Calculated properties

Crystal, Space group, Theory, Lightness (L*), CIE 1976 a* coordinate, "CIELAB b* (+ yellow, − blue)", Metric chroma C*ab
orthorhombic In₆Mg₆La, Immm, r2SCAN, 88, 0.00, -1, 2